Simulation summary

crystal	case	functional	remark	result
amorphous InGaZnO4 of low density (5.24 g/cm³)	O atom (bonded to 2 In and 2 Zn; 3.56 Å from the defect) at interstitial H (charge -1; as a hydroxyl; nearest metals Ga at 2.5 Å, In at 2.6 Å, In at 2.8 Å, In at 2.8 Å and In at 3.1 Å)	r²SCAN	such values missed their lab check; a learned potential made the glass; metals trap two of the electrons, and in HSE06 such forms are almost never as stable as charge +1	¹⁷O C_Q 1.79 MHz; asymmetry ηQ of the quadrupole coupling tensor 0.48
amorphous GaZnO_x (Ga/Zn = 1/5)	O atom (bonded to 3 Zn at 1.83 to 1.95 Å), quenched structure 1, no defects	LAK on r2SCAN geometries	such values missed their lab check; a learned potential made the glass	¹⁷O C_Q 6.01 MHz
amorphous InZnO_x (In/Zn = 1/3)	O atom (bonded to 2 In and 2 Zn; 3.14 Å from the defect) at interstitial H (charge +1; as a hydroxyl; nearest metals Zn at 2.5 Å, Zn at 2.5 Å, Zn at 2.6 Å, Zn at 2.6 Å and Zn at 2.6 Å)	r²SCAN	such values missed their lab check; a learned potential made the glass; includes a lasting rearrangement of the glass	¹⁷O C_Q 1.61 MHz; asymmetry ηQ of the quadrupole coupling tensor 0.39
Ga2O3 with an amorphous structure	O atom (bonded to 3 Ga; 3.77 Å from the defect) at interstitial H (charge +1; as a hydroxyl; nearest metals Ga at 2.2 Å, Ga at 2.3 Å, Ga at 2.6 Å, Ga at 2.9 Å and Ga at 2.9 Å)	HSE06 on r2SCAN geometries	such values missed their lab check; a learned potential made the glass; includes a lasting rearrangement of the glass	¹⁷O C_Q 6.16 MHz
amorphous InZnO_x (In/Zn = 1/2)	O atom (bonded to 2 In and 2 Zn at 1.98 to 2.09 Å), quenched structure 2, no defects	LAK on r2SCAN geometries	such values missed their lab check; a learned potential made the glass	¹⁷O C_Q 1.79 MHz
amorphous InGaO_x (In/Ga = 1/5)	O atom (bonded to 2 In and 2 Ga at 1.89 to 2.26 Å), quenched structure 2, no defects	HSE06 on r2SCAN geometries	such values missed their lab check; a learned potential made the glass	¹⁷O C_Q -2.28 MHz
amorphous InZnO_x (In/Zn = 1/5)	O atom (bonded to 2 In and 2 Zn at 1.99 to 2.27 Å), quenched structure 2, no defects	r2SCAN with semicore states	such values missed their lab check; a learned potential made the glass	¹⁷O C_Q 2.28 MHz
amorphous In-Ga-Zn oxide (In:Ga:Zn = 2:3:1)	O atom (bonded to 1 In, 2 Ga and 1 Zn; to 2 Ga and 1 Zn without the defect; 3.12 Å from the defect) at an O vacancy (charge +2; the missing O was bonded to 2 Ga and 1 Zn; nearest metals Zn at 1.6 Å, Ga at 2.4 Å, Ga at 2.7 Å, Zn at 3.5 Å and Ga at 3.5 Å)	HSE06 on r2SCAN geometries	such values missed their lab check; a learned potential made the glass	¹⁷O C_Q 3.32 MHz
amorphous phase of In-Ga-Zn-O with 10:1:1 cation stoichiometry	O atom (bonded to 4 In at 2.09 to 2.46 Å), quenched structure 1, no defects	HSE06 on r2SCAN geometries	such values missed their lab check; a learned potential made the glass; the sign means little, as η is near 1	¹⁷O C_Q -2.39 MHz
amorphous phase of In-Ga-Zn-O with 4:2:3 cation stoichiometry	O atom (bonded to 3 In at 2.08 to 2.16 Å), quenched structure 3, no defects	LAK on r2SCAN geometries	such values missed their lab check; a learned potential made the glass; the sign means little, as η is near 1	¹⁷O C_Q -3.29 MHz
amorphous In-Ga-Zn oxide (In:Ga:Zn = 1:3:2)	O atom (bonded to 2 In and 1 Ga; 2.92 Å from the defect) at interstitial H (charge -1; as H on metal; nearest metals In at 1.7 Å, Zn at 1.9 Å, Ga at 2.3 Å, Ga at 2.9 Å and In at 3.3 Å)	r²SCAN	such values missed their lab check; a learned potential made the glass; usually not the lowest form at this charge	¹⁷O C_Q 3.05 MHz; asymmetry ηQ of the quadrupole coupling tensor 0.87
amorphous phase of In-Ga-Zn-O with 1:1:2 cation stoichiometry	O atom (bonded to 1 Ga and 3 Zn at 1.87 to 2.21 Å), quenched structure 3, no defects	HSE06 on r2SCAN geometries	such values missed their lab check; a learned potential made the glass	¹⁷O C_Q -4.75 MHz
amorphous GaZnO_x (Ga/Zn = 1/2)	O atom (bonded to 1 Ga and 3 Zn; 3.15 Å from the defect) at an O vacancy (charge 0; the missing O was bonded to 2 Ga and 1 Zn; nearest metals Ga at 1.6 Å, Ga at 1.6 Å, Zn at 2.9 Å, Zn at 3.4 Å and Zn at 3.4 Å)	r²SCAN	such values missed their lab check; a learned potential made the glass; includes a lasting rearrangement of the glass	¹⁷O C_Q 2.92 MHz; asymmetry ηQ of the quadrupole coupling tensor 0.67
amorphous phase of In-Ga-Zn-O with 2:1:2 cation stoichiometry	O atom (bonded to 3 In and 1 Zn at 2.01 to 2.20 Å), quenched structure 3, no defects	LAK on r2SCAN geometries	such values missed their lab check; a learned potential made the glass; the sign means little, as η is near 1	¹⁷O C_Q -1.46 MHz
amorphous InZnO_x (In/Zn = 1/1)	O atom (bonded to 2 In and 2 Zn; 1.68 Å from the defect) at interstitial H (charge +1; as a hydroxyl; nearest metals In at 2.6 Å, Zn at 2.6 Å, In at 2.7 Å, In at 2.9 Å and In at 3.0 Å)	LAK on r2SCAN geometries	such values missed their lab check; a learned potential made the glass; includes a lasting rearrangement of the glass	¹⁷O C_Q -2.80 MHz
amorphous Ga-Zn oxide (Ga:Zn = 1:1)	O atom (bonded to 1 Ga and 2 Zn; 3.43 Å from the defect) at interstitial H (charge -1; as H on metal; nearest metals Ga at 1.6 Å, Ga at 2.2 Å, Ga at 3.0 Å, Zn at 3.1 Å and Zn at 3.3 Å)	r²SCAN	such values missed their lab check; a learned potential made the glass; usually not the lowest form at this charge	¹⁷O C_Q 5.10 MHz; asymmetry ηQ of the quadrupole coupling tensor 0.34
amorphous In-Ga-Zn oxide (In:Ga:Zn = 5:1:6)	O atom (neighbours Zn at 2.07 Å (which has 5 O), In at 2.12 Å (5 O), Zn at 2.13 Å (4 O), In at 2.19 Å (5 O); 2.44 Å from the defect) at an O vacancy holding one H (charge +1; as H on metal; the missing O was bonded to 1 In and 3 Zn; nearest metals Zn at 1.8 Å, In at 2.1 Å, Zn at 2.4 Å, Zn at 2.4 Å and In at 3.6 Å)	r²SCAN	such values missed their lab check; a learned potential made the glass	¹⁷O C_Q -2.98 MHz; asymmetry ηQ of the quadrupole coupling tensor 0.44
amorphous phase of In-Ga-Zn-O with 4:1:1 cation stoichiometry	O atom (bonded to 4 In at 2.07 to 2.32 Å), quenched structure 3, no defects	r²SCAN	such values missed their lab check; a learned potential made the glass	¹⁷O C_Q -2.69 MHz; asymmetry ηQ of the quadrupole coupling tensor 0.39
amorphous In-Zn oxide (In:Zn = 5:1)	O atom (bonded to 3 In and 1 Zn; 2.91 Å from the defect) at an O vacancy holding one H (charge +1; as H on metal; the missing O was bonded to 4 In; nearest metals In at 2.2 Å, In at 2.3 Å, In at 2.5 Å, In at 2.7 Å and Zn at 2.9 Å)	r²SCAN	such values missed their lab check; a learned potential made the glass	¹⁷O C_Q 5.11 MHz; asymmetry ηQ of the quadrupole coupling tensor 0.21
amorphous InGaO_x (In/Ga = 2/1)	O atom (bonded to 4 In; 3.50 Å from the defect) at an O vacancy holding one H (charge -1; as H on metal; the missing O was bonded to 2 In and 1 Ga; nearest metals In at 1.8 Å, In at 2.2 Å, Ga at 2.9 Å, Ga at 3.2 Å and Ga at 3.2 Å)	r²SCAN	such values missed their lab check; a learned potential made the glass; it may ionize in a larger cell; metals trap two of the electrons, and in HSE06 such forms are almost never as stable as charge +1; the sign means little, as η is near 1	¹⁷O C_Q -1.45 MHz; asymmetry ηQ of the quadrupole coupling tensor 0.90
amorphous phase of In-Ga-Zn-O with 1:3:6 cation stoichiometry	O atom (bonded to 1 Ga and 2 Zn; to 1 In, 1 Ga and 2 Zn without the defect; 2.58 Å from the defect) at interstitial H (charge -1; as H on metal; nearest metals Ga at 1.6 Å, Zn at 1.9 Å, Ga at 2.5 Å, Zn at 3.2 Å and Zn at 3.5 Å)	r²SCAN	such values missed their lab check; a learned potential made the glass; usually not the lowest form at this charge	¹⁷O C_Q 3.55 MHz; asymmetry ηQ of the quadrupole coupling tensor 0.34
amorphous phase of In-Ga-Zn-O with 2:1:1 cation stoichiometry	O atom (bonded to 2 In, 1 Ga and 1 Zn; 3.88 Å from the defect) at interstitial H (charge -1; as H on metal; nearest metals Zn at 1.6 Å, In at 1.8 Å, In at 3.2 Å, In at 3.4 Å and Ga at 3.5 Å)	r²SCAN	such values missed their lab check; a learned potential made the glass; usually not the lowest form at this charge; includes a lasting rearrangement of the glass	¹⁷O C_Q -1.31 MHz; asymmetry ηQ of the quadrupole coupling tensor 0.54
amorphous phase of In-Ga-Zn-O with 1:2:1 cation stoichiometry	O atom (bonded to 1 In and 2 Ga; 3.86 Å from the defect) at interstitial H (charge +1; as a hydroxyl; nearest metals In at 2.7 Å, Ga at 2.9 Å, In at 2.9 Å, Ga at 3.2 Å and Ga at 3.3 Å)	r²SCAN	such values missed their lab check; a learned potential made the glass; includes a lasting rearrangement of the glass	¹⁷O C_Q 4.94 MHz; asymmetry ηQ of the quadrupole coupling tensor 0.40
amorphous In-Ga-Zn oxide (In:Ga:Zn = 1:1:4)	O atom (bonded to 1 Ga and 3 Zn at 1.87 to 2.06 Å), defect-free, quenched sample 2	HSE06 on r2SCAN geometries	such values missed their lab check; a learned potential made the glass	¹⁷O C_Q -2.88 MHz
amorphous Ga-Zn oxide (Ga:Zn = 5:1)	O atom (neighbours Ga at 1.84 Å (which has 4 O), Ga at 1.91 Å (3 O), Ga at 1.96 Å (5 O); 3.35 Å from the defect) at an O vacancy holding one H (charge -1; as H on metal; the missing O was bonded to 3 Ga; nearest metals Ga at 1.6 Å, Ga at 1.8 Å, Ga at 2.1 Å, Ga at 3.4 Å and Ga at 3.4 Å)	HSE06 on r2SCAN geometries	such values missed their lab check; a learned potential made the glass; metals trap two of the electrons, and in HSE06 such forms are almost never as stable as charge +1	¹⁷O C_Q 5.28 MHz; asymmetry ηQ of the quadrupole coupling tensor 0.35
amorphous phase of In-Ga-Zn-O with 5:1:3 cation stoichiometry	O atom (bonded to 2 In and 2 Zn; 3.23 Å from the defect) at an O vacancy (charge 0; the missing O was bonded to 3 In and 1 Ga; nearest metals In at 2.0 Å, In at 2.1 Å, In at 2.3 Å, Ga at 2.6 Å and In at 3.5 Å)	LAK on r2SCAN geometries	such values missed their lab check; a learned potential made the glass; it may ionize in a larger cell	¹⁷O C_Q -2.64 MHz
amorphous phase of In-Ga-Zn-O with 1:4:1 cation stoichiometry	O atom (bonded to 2 Ga and 1 Zn; 2.70 Å from the defect) at an O vacancy (charge 0; the missing O was bonded to 1 In and 1 Ga; nearest metals Ga at 1.6 Å, In at 1.7 Å, Ga at 2.8 Å, Zn at 3.0 Å and Ga at 3.7 Å)	HSE06 on r2SCAN geometries	such values missed their lab check; a learned potential made the glass	¹⁷O C_Q 5.38 MHz
amorphous phase of In-Ga-Zn-O with 3:1:1 cation stoichiometry	O atom (bonded to 3 In and 1 Zn; 2.93 Å from the defect) at an O vacancy holding two H (charge 0; as two H on metals; the missing O was bonded to 3 In and 1 Ga; nearest metals Ga at 1.8 Å, In at 2.3 Å, In at 2.7 Å, In at 2.7 Å and In at 3.4 Å)	LAK on r2SCAN geometries	such values missed their lab check; a learned potential made the glass	¹⁷O C_Q 1.74 MHz
amorphous In-Ga-Zn oxide (In:Ga:Zn = 3:2:1)	O atom (bonded to 2 Ga and 1 Zn at 1.84 to 1.89 Å), defect-free, quenched sample 2	LAK on r2SCAN geometries	such values missed their lab check; a learned potential made the glass	¹⁷O C_Q 4.59 MHz
amorphous phase of In-Ga-Zn-O with 3:1:2 cation stoichiometry	O atom (bonded to 2 Ga and 1 Zn; 2.99 Å from the defect) at an O vacancy holding one H (charge +1; as H on metal; the missing O was bonded to 2 In and 2 Zn; nearest metals Zn at 1.8 Å, In at 2.1 Å, In at 2.5 Å, Zn at 2.6 Å and In at 3.1 Å)	r²SCAN	such values missed their lab check; a learned potential made the glass	¹⁷O C_Q 5.34 MHz; asymmetry ηQ of the quadrupole coupling tensor 0.15